Calculated properties

crystal  case  theory  remark  Mo 3d5/2 core-level binding energy (CLBE, Fermi-level reference, aligned to one measured peak) [eV]  ΔBE(Mo 3d5/2) vs. the substrate peak [eV]
Mo(110)-(2×1) with 0.5 ML of O in threefold hollow sites  surface Mo atom (bonded to 2 O and 10 Mo, and to O of the adsorbate; 1.1 Å below the adsorbate-free surface's top heavy atom) beside the adsorbed product of the step MoO2Cl2 → MoO2Cl* + Cl*, adsorbate coverage of 0.89 per nm²  RPBE ΔSCF on r2SCAN+rVV10 geometries  its lab check passed, but had no case like this; the product may have lower forms  228.38  0.49